| crystal | symmetry | case | functional | remark | result |
|---|---|---|---|---|---|
| ZrC | - | (001) film, about 9 Å thick | PBEsol | - | DOS within ~0.2 eV of EF 0.177 states/eV per atom |
| IrPtAl2 | P4/mmm | (110) slab, 8.2 Å thick | LDA | - | DOS within ~0.2 eV of EF 0.511 states/eV per atom |
| TiVCo2Si2 | P21/m | (010) slab, 7.2 Å thick | LDA | - | DOS within ~0.2 eV of EF 1.107 states/eV per atom |
| GaBSb2 | R3m | - | PBEsol | - | DOS within ~0.2 eV of EF 0.069 states/eV per atom |
| LaAgAl3 | I4mm | - | PBE | - | DOS within ~0.2 eV of EF 0.280 states/eV per atom |
| MoReS4 | C2/m | sheet, 2 layers | LDA | - | DOS within ~0.2 eV of EF 0.456 states/eV per atom |
| zirconium dodecaboride | Fm-3m | (001) slab, 11.1 Å thick | PBE | - | DOS within ~0.2 eV of EF 0.166 states/eV per atom |
| AuAg3 | P63/mmc | (0001) slab, 7.0 Å thick | RPBE | doubtful | DOS within ~0.2 eV of EF 0.504 states/eV per atom |
| CrMnAs2 | Pmc21 | - | PBEsol | doubtful | DOS within ~0.2 eV of EF 0.537 states/eV per atom; DOS spin polarization near EF -22.23 % |
| LiIrGa2 | Fm-3m | - | r²SCAN | - | DOS within ~0.2 eV of EF 0.358 states/eV per atom; mean Fermi velocity ⟨vF⟩ 8.729 10⁵ m/s |
| SrAs | P-62m | (10-10) slab, 21.4 Å thick | PBE | doubtful | DOS within ~0.2 eV of EF 0.143 states/eV per atom |
| TaVH | Cm | (010) slab, 4.8 Å thick | WC | - | DOS within ~0.2 eV of EF 0.987 states/eV per atom |
| LiPd2Sn | Fm-3m | (110) slab, 4.4 Å thick | LDA | - | DOS within ~0.2 eV of EF 0.443 states/eV per atom |
| rock salt lanthanum antimonide | Fm-3m | - | PBEsol | doubtful | DOS within ~0.2 eV of EF 0.156 states/eV per atom |
| LaIrGe3 | I4mm | (100) slab, 6.6 Å thick | optB88-vdW | doubtful | DOS within ~0.2 eV of EF 0.356 states/eV per atom |
| NiSi | - | (100) film, about 10 Å thick, with Al for the outermost Si | revPBE | - | DOS within ~0.2 eV of EF 0.480 states/eV per atom |
| HfTiS2Se2 | Pm | - | PBE+D3(BJ) | doubtful | DOS within ~0.2 eV of EF 0.128 states/eV per atom |
| costibite (cobalt antimony sulfide) | - | (100) slab, 5.4 Å thick | PBEsol | - | DOS within ~0.2 eV of EF 0.696 states/eV per atom; DOS spin polarization near EF -31.48 %; largest single-site spin moment (m_max) 0.517 μ_B |
| K3PtO2 | P42/mnm | (100) surface, 6.3 Å film | PBE | - | DOS within ~0.2 eV of EF 1.487 states/eV per atom |
| Ru2CoCuAl2 | Cmmm | (100) slab, 6.2 Å thick | PBE | - | DOS within ~0.2 eV of EF 1.164 states/eV per atom; DOS spin polarization near EF -24.35 %; largest single-site spin moment (m_max) 1.552 μ_B |
| manganese selenide | P63/mmc | (10-10) slab, 9.8 Å thick | PBE | not the ground state | DOS within ~0.2 eV of EF 0.573 states/eV per atom; DOS spin polarization near EF 18.51 %; largest single-site spin moment (m_max) 4.273 μ_B |
| bcc indium | - | - | PBE | - | DOS within ~0.2 eV of EF 0.467 states/eV per atom; mean Fermi velocity ⟨vF⟩ 15.08 10⁵ m/s |
| ThRh2 | P63/mmc | (10-10) surface, 8.1 Å film | r²SCAN | - | DOS within ~0.2 eV of EF 0.699 states/eV per atom |
| PtSn4 | Ccce | (110) slab, 8.4 Å thick | r²SCAN | - | DOS within ~0.2 eV of EF 0.440 states/eV per atom |
| TiW | Cmmm | (100) slab, 9.4 Å thick | r2SCAN+SOC | - | DOS within ~0.2 eV of EF 1.293 states/eV per atom |
| NiCu5 | C2/m | - | PBE | - | DOS within ~0.2 eV of EF 0.433 states/eV per atom |
| V3B2 | P4/mbm | (100) slab, 8.6 Å thick | PBE | - | DOS within ~0.2 eV of EF 0.704 states/eV per atom |
| hexagonal close-packed nickel | - | (10-10) slab, 17.2 Å thick | r²SCAN | - | DOS within ~0.2 eV of EF 1.544 states/eV per atom; DOS spin polarization near EF -79.55 %; largest single-site spin moment (m_max) 0.921 μ_B |
| hcp Hf | P63/mmc | (10-10) surface, 11.0 Å film | r²SCAN | - | DOS within ~0.2 eV of EF 1.231 states/eV per atom |
| Pt3Au2Ag | Amm2 | (010) slab, 6.9 Å thick | PBEsol | - | DOS within ~0.2 eV of EF 0.701 states/eV per atom |
| YAl2Ge2 | P-3m1 | - | revPBE | - | DOS within ~0.2 eV of EF 0.307 states/eV per atom |
| Ni3P2Cl2 | C2/m | (010) slab, 7.9 Å thick | PBE | - | DOS within ~0.2 eV of EF 0.394 states/eV per atom |